Compound; Space group; Functional; Result
RhGa5; I4/mcm; r2SCAN; "unscreened intraband plasma energy 4.07 eV; minimum unscreened ħω_p over polarizations 3.72 eV; lowest volume plasmon energy E_p 15.03 eV; percentage of solar radiation absorbed by an opaque slab 41 %; visible transmittance T_vis at a film thickness of 10 nm 13 %; hyperbolic window width 0.00 eV"
ScTa5C4; C2/m; r2SCAN; "unscreened intraband plasma energy 3.24 eV; minimum unscreened ħω_p over polarizations 2.65 eV; lowest volume plasmon energy E_p 22.04 eV; percentage of solar radiation absorbed by an opaque slab 47 %; visible transmittance T_vis at a film thickness of 10 nm 24 %; hyperbolic window width 0.00 eV"
EuAuGe; Imm2; r2SCAN; "unscreened intraband plasma energy 2.66 eV; minimum unscreened ħω_p over polarizations 2.46 eV; lowest volume plasmon energy E_p 13.27 eV; percentage of solar radiation absorbed by an opaque slab 51 %; visible transmittance T_vis at a film thickness of 10 nm 24 %; hyperbolic window width 0.00 eV"
Pt2AuAl4; C2/m; r2SCAN; "unscreened intraband plasma energy 6.46 eV; minimum unscreened ħω_p over polarizations 3.92 eV; lowest volume plasmon energy E_p 17.51 eV; −Re(ε)/Im(ε) at a wavelength of 633 nm 0.76; percentage of solar radiation absorbed by an opaque slab 33 %; visible transmittance T_vis at a film thickness of 10 nm 39 %"
Pd4BiSe; Imma; r2SCAN; "unscreened intraband plasma energy 3.68 eV; minimum unscreened ħω_p over polarizations 2.91 eV; lowest volume plasmon energy E_p 15.31 eV; −Re(ε)/Im(ε) at a wavelength of 633 nm 0.19; percentage of solar radiation absorbed by an opaque slab 41 %; visible transmittance T_vis at a film thickness of 10 nm 27 %"
Co3RhSe8; C2/m; r²SCAN+rVV10; "unscreened intraband plasma energy 3.79 eV; minimum unscreened ħω_p over polarizations 2.89 eV; lowest volume plasmon energy E_p 21.60 eV; percentage of solar radiation absorbed by an opaque slab 45 %; visible transmittance T_vis at a film thickness of 10 nm 27 %; hyperbolic window width 0.00 eV"
Mg2Pt3Ga2; R-3m; r2SCAN; "unscreened intraband plasma energy 5.49 eV; minimum unscreened ħω_p over polarizations 1.84 eV; lowest volume plasmon energy E_p 16.69 eV; −Re(ε)/Im(ε) at a wavelength of 633 nm 0.19; percentage of solar radiation absorbed by an opaque slab 39 %; visible transmittance T_vis at a film thickness of 10 nm 26 %"
YbCuSi; P6_3/mmc; r2SCAN; "unscreened intraband plasma energy 3.42 eV; minimum unscreened ħω_p over polarizations 1.04 eV; lowest volume plasmon energy E_p 3.14 eV; photon-energy span of the clear window above the plasmon 0.00 eV; −Re(ε)/Im(ε) at a wavelength of 633 nm 1.1; percentage of solar radiation absorbed by an opaque slab 35 %"